First-principles data

Formula	Method	Hirshfeld partial charge on the Ni atom of the first reactant [e]	Reacting N-H bond distance in reactant 2 [Å]	MBO(N–H) for the reacting bond in the second reactant	Hirshfeld partial charge on the N atom of the second reactant [e]
oxidative addition reaction NiCl2 + NH3 → NiH(NH2)Cl2 in the gas phase	ωB97X-D3(BJ)	0.41	1.01	1.00	-0.33